DFT results

According to DFT-r2SCAN, TiSi4C5 (#82) has a bulk modulus of 212 GPa.

At the PBEsol+D4 level, Al2NP (P-4m2) shows a bulk modulus of 131 GPa.

At the DFT-PBEsol level, LiAsN2 (#122) shows a bulk modulus of 107 GPa.

At the PET-OMAD-S (machine-learned potential) level, Zr4GaZnC2 (P-6m2) shows a bulk modulus of 113 GPa.